DFT results

clean monoclinic HfO2(001) surface, surface Hf atom (bonded to 6 O, and to N of the adsorbate; 1.0 Å below the adsorbate-free surface's top heavy atom) beside intact adsorbed N2H4, at a coverage of 0.95/nm² | HSE06 ΔSCF on r2SCAN+rVV10 geometries (remark: its lab check passed, but had no case like this; the surface is metastable, as it has a lower form; its calibration, in a metal, may not carry over; less sure for a transition metal in a compound) | Hf 4f7/2 binding energy (referenced to the vacuum level of the adsorbate-free surface, calibrated to one measured line): 22.21 eV